{"compound": "RbSb2 (rubidium antimonide)", "space_group": "No. 12", "method": "r²SCAN and r²SCAN+rVV10", "highest polar longitudinal frequency [cm-1]": 186}
{"compound": "pseudobrookite-type Ga2TiO5", "method": "r²SCAN", "highest polar longitudinal frequency [cm-1]": 867}
{"compound": "CsGdHgSe3 (cesium gadolinium mercury selenide)", "space_group": "No. 63", "method": "r²SCAN+rVV10 and PBEsol", "highest polar longitudinal frequency [cm-1]": 200}
{"compound": "Zn2GaO2N", "space_group": "No. 36", "method": "r²SCAN", "highest polar longitudinal frequency [cm-1]": 739}
{"compound": "YTiF6 (yttrium titanium fluoride)", "space_group": "No. 71", "method": "r²SCAN+U and HSE06", "remark": "has imaginary modes", "highest polar longitudinal frequency [cm-1]": 655}
{"compound": "Ba3SrMg4F16 (barium strontium magnesium fluoride)", "space_group": "No. 8", "method": "r²SCAN", "highest polar longitudinal frequency [cm-1]": 577}
{"compound": "Cs3AuGe4 (cesium gold germanide)", "space_group": "No. 59", "method": "r²SCAN", "highest polar longitudinal frequency [cm-1]": 265}
{"compound": "MnSO3", "space_group": "P21/c", "method": "r²SCAN+U and HSE06", "highest polar longitudinal frequency [cm-1]": 992}
{"compound": "LiLa4NiO8", "space_group": "Cmmm", "method": "r²SCAN+U and HSE06", "highest polar longitudinal frequency [cm-1]": 725}
{"compound": "BiGaTeO6", "space_group": "No. 163", "method": "r²SCAN", "highest polar longitudinal frequency [cm-1]": 715}
{"compound": "Hg2Mo2O7", "space_group": "P-1", "method": "r²SCAN", "highest polar longitudinal frequency [cm-1]": 972}
{"compound": "CsTbS2 (cesium terbium sulfide)", "space_group": "No. 166", "method": "r²SCAN and r²SCAN+rVV10", "highest polar longitudinal frequency [cm-1]": 292}